Task: estimate the r²SCAN result for PtAuSn2 (space group Pmmn).
Answer: ε2^inter(3 eV) 15 and ε2^inter(5 eV) 6.5

Task: estimate the r²SCAN result for ZrFe2Ge (space group No. 225).
Answer: ε2^inter(0.5 eV) 44, ε2^inter(0.75 eV) 31, ε2^inter(1 eV) 34, ε2^inter(1.25 eV) 26, ε2^inter(1.5 eV) 20 and ε2^inter(2 eV) 16

Task: estimate the r²SCAN result for GaPdMg3 (space group No. 59).
Answer: ε2^inter(3 eV) 7.5 and ε2^inter(5 eV) 3.2

Task: estimate the r²SCAN result for Sc2La2Si2O (space group No. 139).
Answer: ε2^inter(3 eV) 11 and ε2^inter(5 eV) 6.9

Task: estimate the r²SCAN result for Zr2Se2S (space group No. 12).
Answer: ε2^inter(0.5 eV) 7.2, ε2^inter(0.75 eV) 18, ε2^inter(1 eV) 22, ε2^inter(1.25 eV) 15, ε2^inter(1.5 eV) 7.9 and ε2^inter(2 eV) 4.3

Task: estimate the r²SCAN result for RhNiHf2 (space group No. 11).
Answer: ε2^inter(0.5 eV) 64, ε2^inter(0.75 eV) 53, ε2^inter(1 eV) 40, ε2^inter(1.25 eV) 30, ε2^inter(1.5 eV) 25 and ε2^inter(2 eV) 21

Q: What does r²SCAN give for OsHfP (space group No. 189)?
A: The ε2^inter(3 eV) is 20 and the ε2^inter(5 eV) is 13.

Task: estimate the r²SCAN result for Al7AgSr2 (space group No. 99).
Answer: ε2^inter(3 eV) 20 and ε2^inter(5 eV) 4.0

Task: estimate the r²SCAN result for Al3Au2PdZr3 (space group No. 189).
Answer: ε2^inter(3 eV) 12 and ε2^inter(5 eV) 11

Q: What does r²SCAN give for RuMo5Nb6 (space group No. 71)?
A: The ε2^inter(3 eV) is 22 and the ε2^inter(5 eV) is 20.

Q: What does r²SCAN+rVV10 give for C8H4Cl2S8 (space group C2/m)?
A: The ε2^inter(0.5 eV) is 11, the ε2^inter(0.75 eV) is 5.5, the ε2^inter(1 eV) is 6.3, the ε2^inter(1.25 eV) is 2.6, the ε2^inter(1.5 eV) is 1.3 and the ε2^inter(2 eV) is 0.68.

Q: What does r²SCAN+rVV10 give for Ta2CTe2 (space group No. 164)?
A: The ε2^inter(0.5 eV) is 36, the ε2^inter(0.75 eV) is 28, the ε2^inter(1 eV) is 22, the ε2^inter(1.25 eV) is 18, the ε2^inter(1.5 eV) is 22 and the ε2^inter(2 eV) is 10.